Computed values

Calculations on MoO$_{6}$W (space group Cmmm) with MACE-MPA-0 (machine-learned potential) yield an incompressibility of 155 GPa. Calculations on Sc4PbAsTe2 (space group P2/m) with DFT-PBEsol yield an incompressibility of 72 GPa. With WC, we obtain for Ca$_{2}$O$_{4}$Pt (space group Cmmm) an incompressibility of 110 GPa. Calculations on CdHg$_{4}$SeTe$_{4}$ (space group Imm2) with DFT-PBEsol yield an incompressibility of 43 GPa. With SevenNet-l3i5 (machine-learned potential), we obtain for ZrCu8 (space group I4/mmm) an incompressibility of 114 GPa. With SevenNet-0 (machine-learned potential), we obtain for B$_{2}$BaO$_{6}$Sc (space group R$\bar{3}$) an incompressibility of 69 GPa. Calculations on Cu$_{3}$Mg$_{4}$Pd (space group P4/mmm) with DFT-PBEsol yield an incompressibility of 83 GPa. Calculations on CeK$_{3}$S$_{8}$Sb$_{2}$ (space group P2$_{1}$/c) with MACE-MPA-0 (machine-learned potential) yield an incompressibility of 11 GPa. Calculations on CoMg$_{5}$Pd$_{4}$ (space group P4/mmm) with MACE-MPA-0 (machine-learned potential) yield an incompressibility of 87 GPa. With SevenNet-0 (machine-learned potential), we obtain for GaRu$_{4}$Y$_{4}$ (space group C2/m) an incompressibility of 103 GPa. With EAM (force field), we obtain for Ag2CoAu9 (space group C2/m) an incompressibility of 163 GPa. With MACE-MPA-0 (machine-learned potential), we obtain for MnPt$_{7}$ (space group I4/mmm) an incompressibility of 244 GPa.